Simulation summary

Compound, Symmetry, Case, Functional, Result
BiSbSeTe2, P2/m, -0.75% uniaxial strain along [010], r²SCAN+D3(BJ), calculated Eg (direct) 0.362 eV
TiPtNi2, No. 63, -, EAM (force field), volume per atom 13.2 A^3/atom
LaMnCoP2, No. 119, -, PET-OMat-S (machine-learned potential), arithmetic mean of the Voigt and Reuss shear moduli 61.67 GPa; VRH-averaged elastic modulus E 156.6 GPa; C11 239.7 GPa; C12 84.42 GPa; C13 86.37 GPa; C33 109.8 GPa
MoCo2, No. 63, P = 5 GPa, GGA-PBEsol, volume per atom 11.4 A^3/atom